Simulation summary

At the MACE-MPA-0 (machine-learned potential) level, ZnMn2C (#160) shows a compression modulus of 116 GPa.
According to DFT (PBEsol), a (100) film of IrNi4 (about 8 Å thick ({310} on the underlying cubic axes)) has a net magnetization of 0.59 Bohr magnetons per atom.
At the r2SCAN meta-GGA level, a neutral Cd vacancy (site 3 of 7) in Cd7HgS4Se4 (P1) (32-atom cell) shows a mean radial shift ⟨Δr⟩ of the defect's first neighbours (negative if inward) of -0.135 Å and a maximum host-atom displacement of 0.192 Å.
At the r2SCAN+SOC level, the (100) surface of TlSe-type KInS2 (I4/mcm) (15.4 Å film) shows a surface energy of 0.25 J/m^2.